{"compound": "WF₆ on the Si-precovered (14.5 atoms nm⁻²), Si-terminated tetragonal WSi₂(112) surface", "system": "supercell area of 1.24 nm²", "method": "r2SCAN+rVV10//rev-vdW-DF2", "remark": "the same calculation in rev-vdW-DF2 missed its lab check on clean surfaces; an adsorbed state may be short-lived; the search may have missed a lower arrangement of the layer", "E_ads (negative if bound) [eV]": -0.44}
{"compound": "MoCl₅ adsorbed on low-cristobalite SiO₂(101) with a surface Si–CH₃ density of 4.9 nm⁻²", "system": "undissociated, 0.61 molecules/nm²", "method": "HSE06-D3//r2SCAN+rVV10", "remark": "not checked against measurements; at best metastable, as a reacted form is lower in r2SCAN+rVV10", "adsorption energy E_ads (negative = exothermic) [eV]": -0.53}
{"compound": "SiCl₂I₂ adsorbed on CoSi₂(110) exposing both Co and Si atoms", "method": "optB88-vdW//rev-vdW-DF2", "remark": "the same calculation in rev-vdW-DF2 missed its lab check", "E_ads (negative if bound) [eV]": -1.07, "formation energy referenced to gas-phase HCl, SiH₄, HI and H₂ [eV]": -4.02}
{"compound": "InMe3 adsorbed on hydroxylated monoclinic ZrO2(-111), with 2.3 terminal OH, 2.3 bridging OH and 2.3 H2O per nm²", "system": "undissociated, 0.75 molecules/nm²", "method": "HSE06-D3//r2SCAN+rVV10", "remark": "not checked against measurements; a bond of the surface opens", "adsorption energy E_ads (negative = exothermic) [eV]": -1.17}
{"compound": "Ru(EtCp)2 adsorbed on hydroxylated wurtzite ZnO(0001), with 5.6 bridging OH per nm²", "system": "undissociated, 0.92 molecules/nm²", "method": "r2SCAN+rVV10", "remark": "not checked against measurements; the slab has an unscreened polarization field", "adsorption energy E_ads (negative = exothermic) [eV]": -1.16}
{"compound": "WF₆ on 1 ML Cl-capped Ge(111) (one Cl atop each top Ge)", "system": "undissociated, 0.80 molecules/nm²", "method": "ωB97M-V//r2SCAN+rVV10", "remark": "not checked against measurements", "adsorption energy E_ads (negative = exothermic) [eV]": -0.20}
{"compound": "C₂H₆ on NH₂/H-terminated Si(100)-(2×1), one of each per dimer, with the NH₂ groups all on one side of the dimer row", "system": "undissociated, 0.85 molecules/nm²", "method": "RPBE-D3//r2SCAN+rVV10", "remark": "not checked against measurements", "adsorption energy E_ads (negative = exothermic) [eV]": -0.23}
{"compound": "MoO₂Br₂ on Si-terminated Mo₃Si(110) with 7.4 Br atoms per nm² preadsorbed", "system": "supercell area of 1.35 nm²", "method": "RPBE//rev-vdW-DF2", "remark": "the same calculation in rev-vdW-DF2 missed its lab check on clean surfaces", "E_ads (negative if bound) [eV]": 0.20}
{"compound": "SiH3N(CH3)2 adsorbed on Ni-terminated δ-Ni2Si(100) (axes b < a < c) precovered with 22.9 Ni per nm²", "system": "supercell area of 1.05 nm²", "method": "rev-vdW-DF2", "remark": "this method missed its lab check on clean surfaces; a pose with a barely broken bond is lower; an adsorbed state may be short-lived; it may split as it lands", "E_ads (negative if bound) [eV]": -2.05}
{"compound": "HCOOH adsorbed on Mo(321) with a precoverage of 3.6 N(CH₃)₂ nm⁻²", "system": "supercell area of 1.11 nm²", "method": "optB88-vdW//rev-vdW-DF2", "remark": "the same calculation in rev-vdW-DF2 missed its lab check on clean surfaces", "E_ads (negative if bound) [eV]": -1.53, "change in adsorption energy relative to the clean surface (positive = weaker binding) [eV]": 0.23}
{"compound": "AlCl adsorbed on Al-terminated D023-ZrAl3(110)", "method": "optB88-vdW//rev-vdW-DF2", "remark": "the same calculation in rev-vdW-DF2 missed its lab check; some starts fell apart, so it may be short-lived", "E_ads (negative if bound) [eV]": -1.77, "formation energy relative to Al(s), HCl(g) and H₂(g) [eV]": -1.57}
{"compound": "I atom on Ru(0001) precovered with 3.1 N,N′-dimethylacetamidinate (Me-amd) groups per nm²", "system": "1.59 nm² cell, Me-amd: N,N'-dimethylacetamidinate", "method": "r2SCAN+rVV10//rev-vdW-DF2", "remark": "the same calculation in rev-vdW-DF2 missed its lab check on clean surfaces", "E_ads (negative if bound) [eV]": -3.42}
{"compound": "pyridine adsorbed on β-Si3N4(0001) with 6.0 Si-H and 6.0 NH per nm²", "system": "undissociated, 0.67 molecules/nm²", "method": "r2SCAN+rVV10 in VASP", "remark": "not checked against measurements", "adsorption energy E_ads (negative = exothermic) [eV]": -0.50}
{"compound": "CH₃ adsorbed on the (111) face of iridium with an existing adlayer of 3.1 acac/nm²", "system": "1.61 nm² cell, acac: acetylacetonate", "method": "rev-vdW-DF2", "remark": "this method missed its lab check on clean surfaces; the layer rearranges into a higher form than its reference, and a lower one may exist; the layer has a lower arrangement that the search missed; the search may have missed a lower arrangement of the layer", "E_ads (negative if bound) [eV]": -1.73}
{"compound": "acetylacetone (enol) adsorbed on bare WC(0001), ending in W", "system": "coverage 1.14 per nm², intact", "method": "rev-vdW-DF2", "remark": "the same calculation in r2SCAN+rVV10 missed its lab check", "adsorption energy E_ads (negative = exothermic) [eV]": -2.73}
{"compound": "O₂ on fluorinated cubic bixbyite Y₂O₃(111) at 9.3 F nm⁻²", "system": "undissociated, 0.52 molecules/nm²", "method": "ωB97M-V//r2SCAN+rVV10", "remark": "not checked against measurements; one of several forms of this termination", "adsorption energy E_ads (negative = exothermic) [eV]": -0.17}
{"compound": "CoCp2 adsorbed on bare MgO(100)", "system": "undissociated, 0.71 molecules/nm²", "method": "RPBE-D3//r2SCAN+rVV10", "remark": "not checked against measurements", "adsorption energy E_ads (negative = exothermic) [eV]": -0.61}
{"compound": "Ru(CO)₅ on the CH₃CH(CH₂)CH₃-modified RuAl(100) slab (aluminum termination, initial CH₃CH(CH₂)CH₃ surface density 3.1 per nm²)", "system": "supercell area of 1.61 nm²", "method": "RPBE//rev-vdW-DF2", "remark": "the same calculation in rev-vdW-DF2 missed its lab check on clean surfaces", "E_ads (negative if bound) [eV]": 0.92, "change in adsorption energy relative to the clean surface (positive = weaker binding) [eV]": 1.32}
{"compound": "CoCl2 adsorbed on Al/Co-terminated CoAl(110) precovered with 6.6 CH3 per nm²", "system": "0.91 nm² cell", "method": "rev-vdW-DF2", "remark": "this method missed its lab check on clean surfaces; the layer rearranges into a higher form than its reference, and a lower one may exist", "E_ads (negative if bound) [eV]": -2.12}
{"compound": "atomic Br adsorbed on Al-terminated Al3Ti(110) precovered with 8.6 Br per nm²", "system": "1.4 nm² cell", "method": "r2SCAN+rVV10//rev-vdW-DF2", "remark": "the same calculation in rev-vdW-DF2 missed its lab check on clean surfaces; the surface itself rearranges; the layer rearranges into a lower form than its reference; an adsorbed state may be short-lived; the layer has a lower arrangement that the search missed; may include a further rebuilding of the surface", "E_ads (negative if bound) [eV]": -1.87, "change in adsorption energy relative to the clean surface (positive = weaker binding) [eV]": 1.41}
{"compound": "Al(N(CH3)2)3 adsorbed on Al/Ni-terminated NiAl(110) precovered with 3.0 (EtCp) per nm²", "system": "supercell area of 1.64 nm²", "method": "r2SCAN+rVV10//rev-vdW-DF2", "remark": "the same calculation in rev-vdW-DF2 missed its lab check on clean surfaces; it may split as it lands", "E_ads (negative if bound) [eV]": -0.90}
{"compound": "pyridine adsorbed on GaAs(100)-(2×2), ending in As dimers with one H each", "system": "undissociated, 0.78 molecules/nm²", "method": "HSE06-D3//r2SCAN+rVV10", "remark": "not checked against measurements", "adsorption energy E_ads (negative = exothermic) [eV]": -0.61}
{"compound": "RhF₆ adsorbed on Rh(111) with a precoverage of 5.0 C₂H₅ nm⁻²", "system": "supercell area of 1.01 nm²", "method": "optB88-vdW//rev-vdW-DF2", "remark": "the same calculation in rev-vdW-DF2 missed its lab check on clean surfaces", "E_ads (negative if bound) [eV]": -4.72, "change in adsorption energy relative to the clean surface (positive = weaker binding) [eV]": -0.41}
{"compound": "SiHCl₃ on Si-terminated tetragonal MoSi₂(112) with 5.6 preadsorbed I atoms per nm²", "system": "supercell area of 1.24 nm²", "method": "rev-vdW-DF2", "remark": "this method missed its lab check on clean surfaces; the surface itself rearranges; the search may have missed a lower arrangement of the layer", "E_ads (negative if bound) [eV]": -0.37, "change in adsorption energy relative to the clean surface (positive = weaker binding) [eV]": 0.03}
{"compound": "PH3 adsorbed on bare Ag(111)", "system": "coverage 0.87 per nm², intact", "method": "vdW-DF2", "remark": "the same calculation in r2SCAN+rVV10 missed its lab check", "adsorption energy E_ads (negative = exothermic) [eV]": -0.28}
{"compound": "RuCp2 adsorbed on bare monoclinic WO3(001)", "system": "undissociated, 0.92 molecules/nm²", "method": "r2SCAN+rVV10", "remark": "not checked against measurements; the gap nearly closes, so it's sensitive to the cell and method", "adsorption energy E_ads (negative = exothermic) [eV]": -1.01}
{"compound": "H₂ on hydroxylated monoclinic HfO₂(001) with 7.6 bridging OH per nm²", "system": "undissociated, 0.95 molecules/nm²", "method": "ωB97M-V//r2SCAN+rVV10", "remark": "not checked against measurements", "adsorption energy E_ads (negative = exothermic) [eV]": -0.14}
{"compound": "SiH2I2 adsorbed on GaN(0001), with NH2 on three in four of the top Ga atoms and NH3 on the rest", "system": "coverage 0.95 per nm², intact", "method": "r2SCAN+rVV10", "remark": "not checked against measurements; the slab has an unscreened polarization field", "adsorption energy E_ads (negative = exothermic) [eV]": -0.46}
{"compound": "Al(CH3)2Cl adsorbed on Al/Sc-terminated Al3Sc(111) precovered with 8.6 Cl per nm²", "system": "1.16 nm² cell", "method": "RPBE//rev-vdW-DF2", "remark": "the same calculation in rev-vdW-DF2 missed its lab check on clean surfaces; an adsorbed state may be short-lived", "E_ads (negative if bound) [eV]": 0.19}
{"compound": "Mo(CO)6 adsorbed on bare AlN(10-10)", "system": "coverage 1.08 per nm², intact", "method": "HSE06-D3//r2SCAN+rVV10", "remark": "not checked against measurements; a bond of the surface opens", "adsorption energy E_ads (negative = exothermic) [eV]": -4.01}
{"compound": "RhCl(CO)₂ adsorbed on a MnP-type RhSi(011) slab (axes b < a < c), Si-terminated and precovered with 12.6 H per nm²", "system": "supercell area of 1.58 nm²", "method": "r2SCAN+rVV10//rev-vdW-DF2", "remark": "the same calculation in rev-vdW-DF2 missed its lab check on clean surfaces; the layer rearranges into a higher form than its reference, and a lower one may exist; it may split as it lands", "E_ads (negative if bound) [eV]": -2.58, "change in adsorption energy relative to the clean surface (positive = weaker binding) [eV]": 1.25}
{"compound": "CH3 adsorbed on Si-terminated NbSi2(10-12) precovered with 16.9 Nb per nm²", "system": "1.53 nm² cell", "method": "r2SCAN+rVV10//rev-vdW-DF2", "remark": "the same calculation in rev-vdW-DF2 missed its lab check on clean surfaces; the surface itself rearranges; the layer rearranges into a lower form than its reference; an adsorbed state may be short-lived; the layer is metastable", "E_ads (negative if bound) [eV]": -2.70, "change in adsorption energy relative to the clean surface (positive = weaker binding) [eV]": -0.18}